Simulation summary

With r²SCAN+rVV10, we obtain for hexagonal B3N2P (P-6m2) a volume of 11.4 Å³ per atom.
Calculations on Ti2TaPd3Ge3 (Amm2) (+1.5% biaxial strain in the (100) plane) with PET-OMat-S (machine-learned potential) yield a volume of 16.1 Å³ per atom.